## Au1 Pd2 Te4 (C2/m, no. 12)
r2SCAN+rVV10 results
remark: metallic, and in good metals electrons carry most of the heat
bulk/shear modulus ratio: 4.20
longitudinal wave speed c$_L$: 3.28 km/s
transverse elastic wave velocity v$_t$: 1.39 km/s
mean acoustic wave velocity: 1.58 km/s
θ$_{Debye}$: 162 K
minimum lattice thermal conductivity: 0.40 W/mK

## Co6 Si1 Y12 (Im$\bar{3}$, no. 204)
r2SCAN results
remark: metallic, and in good metals electrons carry most of the heat
bulk/shear modulus ratio: 1.68
longitudinal wave speed c$_L$: 4.36 km/s
transverse elastic wave velocity v$_t$: 2.51 km/s
mean acoustic wave velocity: 2.79 km/s
θ$_{Debye}$: 290 K
minimum lattice thermal conductivity: 0.63 W/mK